Calculated properties

Ti₂TaV₃C₄ (P3̄m1); HSE; calculated bandgap: 0.00 eV
Fe2AlSi (P4/mmm); LDA (VWN); calculated bandgap: 0.00 eV
C₂F₃N (P2₁/c), at 1.5 GPa; r2SCAN+D3(BJ)+SOC; calculated bandgap: 7.31 eV
Cs2KGaF6 (Fm-3m); DD-r2SCANH; calculated bandgap: 11.89 eV
Ba5Sb2OTe (P4/mmm); TASK; calculated bandgap: 1.66 eV
Ga8TeSe4S3 (P3m1), at 1 GPa; HSE06+D3; calculated bandgap: 1.12 eV
V₃FeAl₂C₂ (P3m1), +2% biaxial strain parallel to (0001); PBEsol+DMFT; calculated bandgap: 0.00 eV
Cu6InSn (P-6m2), on the lattice of Ag6InSn; DFT-LDA; calculated bandgap: 0.00 eV